Calculated properties

amorphous Si₃N₄ with 4.3 NH₂ and 4.3 NH per 100 Å² of surface, MoF6 adsorbed on a full inhibitor layer of acetic acid (bound by AcOH + NH2* → C2H3O2* + NH3; 4.3 per nm²), 1.16 nm² surface unit cell
functional: optB88-vdW//r²SCAN+rVV10
remark: not checked against measurements; one patch of a glass that a learned potential made; the slab has a lower form
E_ads of the molecule (negative = bound): -0.70 eV

SiCl4 adsorbed on Si-terminated CoSi2(111)
functional: optB88-vdW//rev-vdW-DF2
remark: the same calculation in rev-vdW-DF2 missed its lab check
E_ad (negative = bound): -0.51 eV
ΔE_f (vs. HCl(g), SiH₄(g), H₂(g)): -3.77 eV

restructured a-HfO₂ with F after substituting 2 F for each of 0.8 O atoms per nm², surface unit cell of 1.20 nm²
functional: r²SCAN+rVV10
remark: from a provisional projection; one patch of a glass that a learned potential made
average per-bond F–Hf ICOHP of introduced fluorine (coordinated by 2 Hf, at least one exceeding its height by more than 0.6 Å): -3.83 eV
average ICOBI-derived bond order between added F and its bonded Hf neighbors (2 in all, at least one more than 0.6 Å above it): 0.41

Br-covered Si(100) at 8.5 Br atoms/nm², starting from the clean p(2×2) buckled-dimer surface, removal of one surface atom as SiBr2(g), surface unit cell of 1.18 nm²
functional: RPBE//r²SCAN+rVV10
remark: not checked against measurements; a rebuilt layer, which a real surface needn't reach; an upper bound
E_removal (easiest site found, any ligands from the surface): -0.13 eV

antipolar Pbca HfO₂ with cation-site fractions of 12.5% Mo and 6.25% compensating vacancies, σ = 0, single SQS configuration, Hf₂₆Mo₄O₆₄
functional: DFT (PBEsol)
remark: not checked against measurements
smallest pseudocubic lattice constant: 4.948 Å
intermediate pseudocubic lattice constant: 5.038 Å
longest pseudocubic lattice parameter: 5.201 Å

*CH₃Cl → *CH₃ + *Cl on Mo₃Si(110) (Si-terminated)
functional: r²SCAN+rVV10//rev-vdW-DF2
remark: the same calculation in rev-vdW-DF2 missed its lab check
activation barrier relative to the adsorbed reactant: 1.08 eV
TS energy vs. gas-phase reactant: 0.51 eV

gaseous OsF3⁺, triplet, cation of: osmium trifluoride
functional: ωB97M-V//ωB97X-D3(BJ)
remark: the singlet is spin-contaminated, so the true gap is probably about twice this
electronic energy difference (singlet minus triplet): 0.41 eV

Si–Ge bond cleavage in SiH₂(OH)-Ge(GeH₃)₃ (a cluster model of SiGe) by OH⁻ in aqueous solution, 3 additional explicit water molecules, 1 M etchant, associative mechanism
functional: PBE0-D3(BJ)/SMD//B3LYP-D4
remark: this method missed its lab check
G(product complex) − G(separated reactants) at 25 °C: -61.0 kJ mol⁻¹

hydroxylated α-Al₂O₃(0001) with a bridging OH density of 15.3 nm⁻², band of the bend of CH bonded to two C and Hf (mixed with the C-C stretch of CH bonded to two C; the 3rd highest in wavenumber of 8 such; one mode per cell) at the reacting site after the step O-H* + Hf(MeCp)2Me(OMe) → O-Hf(MeCp)2(OMe)* + CH4, 1.4 nm² supercell
functional: r²SCAN+rVV10
remark: such values missed their lab check in r2SCAN+rVV10; the product may have lower forms
ν̃_harm: 1221 cm-1

InGaZnO₄ in a low-density amorphous state at 5.53 g/cm³, O atom (neighbours Ga at 1.85 Å (which has 4 O), Zn at 1.92 Å (4 O), In at 2.14 Å (5 O), Zn at 2.42 Å (3 O); 2.54 Å from the defect) at an O vacancy (charge 0; the missing O was bonded to 1 Ga and 2 Zn; nearest metals Zn at 1.7 Å, Ga at 1.9 Å, Zn at 2.5 Å, Zn at 3.3 Å and Ga at 3.8 Å), 1 eV smearing, energy calibration from the experimental ZnO peak position
functional: r²SCAN with half a core hole
remark: not checked against measurements; a learned potential made the glass; it may ionize in a larger cell
peak absorption cross section at the oxygen K edge (1st peak out of 3): 1.21 Mb
oxygen K-edge photoabsorption cross section at peak 2 of 3: 0.90 Mb
oxygen K-edge X-ray absorption cross section at peak 3 of 3: 0.52 Mb

reaction Al(CH3)(Cp)* → Al(Cp)* + CH3* on Al-terminated γ-TiAl(110)
functional: optB88-vdW//rev-vdW-DF2
remark: the same calculation in rev-vdW-DF2 missed its lab check
activation barrier relative to the adsorbed reactant: 0.04 eV

dehydrated amorphous SiO₂ with strained, exposed Si sites and 1.4 free OH/nm², Si atom (in Cl5Si2; bonded to 3 Cl and Si) of reacted Si2Cl6 (split into Cl5Si2 (on O) and Cl (on Si)), at a coverage of 0.69/nm²
functional: HSE06 ΔSCF on r²SCAN+rVV10 geometries
remark: its lab check passed, but had no case like this; one small patch, and a learned potential made the glass; the surface is metastable, as it has a lower form; other products may be lower
BE(Si 2p3/2) relative to E_vac of the surface prior to adsorption (single-line experimental calibration): 108.81 eV
XPS chemical shift of Si 2p3/2 from the substrate component: -0.04 eV

clean TiN(100), bis(ethylcyclopentadienyl)ruthenium adsorbed on a full inhibitor layer of HCOOH (bound by HCOOH → CHO2* + ½ H2; 5.6 per nm²), supercell area 1.78 nm², p_gas = 10 Pa
functional: transition-state theory on r²SCAN+rVV10
remark: not checked against measurements; with estimated vibrations
log10(equilibrium coverage) of the molecularly adsorbed species at 250 °C, as a fraction of sites and with reactions neglected: -7.0

the reaction CH3NH* → CH2NH* + H* on Co(0001)
functional: r²SCAN+rVV10//rev-vdW-DF2
remark: the same calculation in rev-vdW-DF2 missed its lab check
activation barrier relative to the adsorbed reactant: 0.59 eV

amorphous ternary oxide containing indium and zinc in a mole ratio of 2 to 1, O atom (neighbours Zn at 1.97 Å (which has 4 O), In at 2.11 Å (4 O), In at 2.17 Å (6 O); 2.33 Å from the defect) at an O vacancy (charge +2; the missing O was bonded to 3 In and 1 Zn; nearest metals In at 2.1 Å, In at 2.2 Å, Zn at 2.3 Å, In at 2.7 Å and Zn at 3.2 Å)
functional: r2SCAN meta-GGA
remark: not checked against measurements; a learned potential made the glass; includes a lasting rearrangement of the glass; without the cell's charged background, about 0.2 eV higher per unit of positive charge; with the core hole its sign may differ
O 1s binding energy shift without final-state effects, relative to the O average in the defect-free film: 0.28 eV
initial-state contribution to the O 1s binding energy shift, referenced to the same atom with no defect present: 0.50 eV

a-In–Ga–Zn–O with cation ratio In:Ga:Zn = 10:1:1, Ga atom (bonded to 4 O; 3.11 Å from the defect) at an O vacancy holding one H (charge +1; as H on metal; the missing O was bonded to 4 In; nearest metals In at 2.0 Å, In at 2.3 Å, In at 2.6 Å, In at 2.7 Å and Ga at 3.4 Å)
functional: r2SCAN meta-GGA
remark: such values missed their lab check; a learned potential made the glass; the sign means little, as η is near 1
C_Q(⁷¹Ga): -10.0 MHz
quadrupole asymmetry parameter η: 0.95

amorphous ternary oxide containing indium and gallium in a mole ratio of 1 to 5, Ga atom (neighbours O at 1.82, 1.84 and 1.86 Å; nearest metal Ga at 3.00 Å; 1.66 Å from the defect) with the most spin in its sphere at an O vacancy (charge +1; the missing O was bonded to 1 In and 2 Ga; nearest metals Ga at 1.7 Å, In at 1.9 Å, Ga at 2.3 Å, Ga at 3.2 Å and Ga at 3.4 Å)
functional: HSE06 on r²SCAN geometries
remark: a learned potential made the glass; this form is never the stable one in HSE06
s-like net spin within the atom's PAW radius: 0.076 electrons
p-electron spin moment of the atom within its PAW sphere: 0.095 electrons
d spin density integrated over the atom's PAW sphere: 0.017 electrons

amorphous ternary oxide containing gallium and zinc in a mole ratio of 1 to 5, O atom (bonded to 1 Ga and 3 Zn; to 1 Ga and 2 Zn without the defect; 2.72 Å from the defect) at an O vacancy holding one H (charge -1; as H on metal; the missing O was bonded to 1 Ga and 2 Zn; nearest metals Zn at 1.8 Å, Zn at 2.1 Å, Zn at 2.7 Å, Zn at 2.7 Å and Ga at 2.9 Å)
functional: LAK on r²SCAN geometries
remark: such values missed their lab check; a learned potential made the glass; metals trap two of the electrons, and in HSE06 such forms are almost never as stable as charge +1
nuclear quadrupole coupling constant C_Q of ¹⁷O: 2.44 MHz

gaseous Ni(EtCp)2
functional: ωB97X-D3(BJ)
μ_tot: 0.49 D

bare Mo(110), reaction HBpin → C6H12BO2* + H* (by C-H scission; HBpin = pinacolborane), 1.12 nm² cell
functional: r²SCAN+rVV10
Bader partial charge on the reacting C atom in the transition-state structure: -0.24 e
Bader partial charge on the reacting H atom in the transition-state structure: -0.22 e

orthorhombic PdF₂ (space group Pbca)
functional: rev-vdW-DF2
remark: open d shells are described poorly without a U; only collinear orders in a small cell were searched
total magnetic moment per formula unit: 0.00 Bohr magnetons
max. atomic moment: 1.15 Bohr magnetons

B-Ta2O5 (space group C2/c), interstitial H, in the growth that favours it most, with chemical potentials relative to the elements of -0.71 eV for H
functional: r²SCAN with HSE06 band edges + a polaron self-interaction correction
remark: a lower state may be missing; not checked against measurements
defect formation energy ΔH_D,q (q = 0, E_F = E_V): 1.66 eV

clean GaAs(110) with adsorbed BCl₃, molecular adsorption, coverage 0.74 nm⁻²
functional: r²SCAN+rVV10
remark: this method missed its lab check
energy of adsorption, negative when adsorption is favorable: -1.08 eV

surface reaction MoOCl₄* + SiI₃* ⟶ MoOCl₃* + SiClI₃* on the Si-terminated tetragonal MoSi₂(112) slab
functional: harmonic transition-state theory on r²SCAN+rVV10//rev-vdW-DF2
remark: the same calculation in rev-vdW-DF2 missed its lab check on barriers; the surface itself rearranges; a much lower path may exist
log₁₀(k_1/s⁻¹), forward step, per site with θ = 1 for each adsorbed reactant, T = 200 °C: -7.1
log₁₀(k_1/s⁻¹), forward step, per site with θ = 1 for each adsorbed reactant, T = 300 °C: -3.7
log₁₀(k_1/s⁻¹), forward step, per site with θ = 1 for each adsorbed reactant, T = 400 °C: -1.3